First-principles data

monoclinic gallium(III) telluride (Cc), start: r²SCAN; G₀W₀@r²SCAN; lowest direct r2SCAN+G0W0 bandgap: 1.74 eV; E_g,dir − E_g (G0W0 on r2SCAN): 0.14 eV
3C-SiC (F-43m); DFT-HSE06; computed smallest direct band-gap energy E_g,dir: 5.72 eV; mass per unit volume: 3.24 g/cm3; energy relative to competing phases: -275 meV atom⁻¹; vs experiment: smallest direct gap = 6.0 eV (3C, 298 K), density = 3.21 g/cm³ (β, cubic, theoretical)